Calculated properties

## clean (111) surface of copper, reaction [C4H9S]* + MoCl5 → Cl* + [C4H9S]MoCl4 at a full inhibitor layer of butanethiol (bound by BuSH → C4H9S* + ½ H2; 6.1 per nm²), less one molecule per cell,, slab cell with a surface area of 1.48 nm²
r2SCAN+rVV10 results
QTAIM charge of the reacting Cu atom at the transition state: 0.14 e
QTAIM charge of the reacting S atom at the transition state: -0.47 e
QTAIM charge of the reacting Mo atom at the transition state: 1.68 e
QTAIM charge of the reacting Cl atom at the transition state: -0.60 e